Computed values

compound  space group  system  theory  mean nearest-neighbour distance [Å]  mean distance between the zirconium site and the 5 closest atoms [Å]
ZrVSi  P4/nmm  on the lattice of NbVSi  DFT (r2SCAN)  2.528  2.654